Computed values

rhombohedral CeZrV2O6 in R3 / r2SCAN+U shifted to the HSE06 gap / direct absorption coefficient at 589 nm 5.2 per μm